| compound | system | method | remark | binding energy Eb of the molybdenum 3d5/2 level with respect to the vacuum level of the surface without adsorbates (calibrated to one measured line) [eV] |
|---|---|---|---|---|
| clean (110)-oriented InP surface | Mo atom (bonded to 6 F, and to P of the surface) of intact adsorbed MoF6, coverage = 0.68/nm2 | r2SCAN ΔSCF on r2SCAN+rVV10 geometries | its lab check passed, but had no case like this; its calibration, in a metal, may not carry over; less sure, as electrons probably drifted into a level that the hole pulls down; functionals disagree widely; less sure for a transition metal in a compound | 237.84 |